Computed values

When wurtzite-type AlN with zinc substituted on 8.33% and silicon on 8.33% of the cation sites ((0001) film, in-plane biaxial strain -3%, a single quasi-random Al₄₀Zn₄Si₄N₄₈ configuration) is calculated with r²SCAN+rVV10, the mean Al charge state from Bader partitioning, positive for electron loss is 2.50 e, the mean Zn charge state from Bader partitioning, positive for electron loss is 1.10 e, the mean Si charge state from Bader partitioning, positive for electron loss is 3.17 e and the mean N charge state from Bader partitioning, positive for electron loss is -2.44 e.

We ran r²SCAN+rVV10 on wurtzite-structure Al₀.₈₃Sc₀.₁₇N with 8.33% of its cation sites occupied by Lu (no applied stress, one SQS realization with cell contents Al₃₆Sc₈Lu₄N₄₈) and found that its mean Al charge state from Bader partitioning, positive for electron loss is 2.49 e, its mean Lu charge state from Bader partitioning, positive for electron loss is 1.92 e, its mean Sc charge state from Bader partitioning, positive for electron loss is 1.88 e and its mean N charge state from Bader partitioning, positive for electron loss is -2.34 e.

We ran r²SCAN+rVV10 on Pca2₁ HfO₂ with 12.5% Al on cation sites, compensated by vacancies on 3.12% of O sites ((001) film, in-plane biaxial strain -2%, a single quasi-random Hf₂₈Al₄O₆₂ configuration) (remark: a more distorted form of the stress-free polar phase is lower) and found that its mean Al charge state from Bader partitioning, positive for electron loss is 2.59 e, its mean Hf charge state from Bader partitioning, positive for electron loss is 2.72 e and its mean O charge state from Bader partitioning, positive for electron loss is -1.39 e.

We ran r²SCAN+rVV10 on rock salt Al0.75Sc0.25N with Ca on 18.8% of the cation sites and compensating vacancies on 6.25% of the N sites (stress-free, one quasi-random Al27Sc12Ca9N45 cell) and found that its mean Al charge state from Bader partitioning, positive for electron loss is 2.48 e, its mean Sc charge state from Bader partitioning, positive for electron loss is 1.87 e, its mean Ca charge state from Bader partitioning, positive for electron loss is 1.42 e and its mean N charge state from Bader partitioning, positive for electron loss is -2.27 e.